Simulation summary

Task: estimate the r²SCAN+rVV10 result for the (01-15) surface plane of ordered CaTe0.25Se0.75 (R-3m, No. 166).
Answer: surface energy 0.7 J/m²